| compound | case | method | remark | cation ⟨q<sub>Bader</sub>⟩ in cation layer 1 [e] | cation ⟨q<sub>Bader</sub>⟩ in cation layer 2 [e] | cation ⟨q<sub>Bader</sub>⟩ in cation layer 3 [e] | cation ⟨q<sub>Bader</sub>⟩ in cation layer 4 [e] | cation ⟨q<sub>Bader</sub>⟩ in cation layer 5 [e] | cation ⟨q<sub>Bader</sub>⟩ in cation layer 6 [e] |
|---|---|---|---|---|---|---|---|---|---|
| a shorted capacitor of wurtzite Al0.67Sc0.33N (0001) between W(110) electrodes | 8 cation planes thick, ordered alloy with zigzag chains of the rarer cation, bcc W strained to fit the film, abrupt single-domain model, polarized from bottom to top, with one N moved from the film's outermost layer into the electrode at the bottom interface, one per 83 Å², neutral cell, planes counted from the interface that the polarization points away from | r²SCAN+rVV10 | not checked against measurements | 2.11 | 2.23 | 2.23 | 2.22 | 2.22 | 2.22 |
| polar Pca2_1 Hf<sub>0.5</sub>Zr<sub>0.5</sub>O<sub>2</sub>(001) slab between the Ti faces of two TiN(111) electrodes shorted together | 8 cation planes thick, ordered alloy, rock-salt TiN strained to fit the film, abrupt single-domain model, polarization counted from cubic fluorite, with Nb in place of all the outermost cations and 1/2 O added for each outermost cation at its top interface, polarized toward the top interface, planes counted from the interface that the polarization points away from | r²SCAN+rVV10 | not checked against measurements | 2.21 | 2.67 | 2.67 | 2.67 | 2.67 | 2.67 |
| shorted HfO<sub>2</sub>-based FeCAP (Pca21 phase, (001) orientation) with WSi<sub>2</sub>(001) electrodes terminated by silicon | 8 cation planes thick, tetragonal WSi2 strained to fit the film, abrupt single-domain model, polarization counted from cubic fluorite, polarized from bottom to top, with one O moved from the film's outermost layer into the electrode at the top interface, one per 52 Å², neutral cell, planes counted from the interface that the polarization points away from | r²SCAN+rVV10 | not checked against measurements | 2.53 | 2.66 | 2.66 | 2.66 | 2.66 | 2.66 |